Calculated properties

WC run on ordered Mg0.5Zn0.5O (P4/mmm), ε_biax = +1.5% in the (001) plane finished: E_strain = 3.023 meV per atom, direction-averaged in-plane stress σ_ip (positive for tension) = 3.957 GPa
DFT (PBE) run on O3-NaO2Sc, +3% biaxial strain parallel to (0001), zero out-of-plane strain finished: E_strain = 20.30 meV per atom, direction-averaged in-plane stress σ_ip (positive for tension) = 8.723 GPa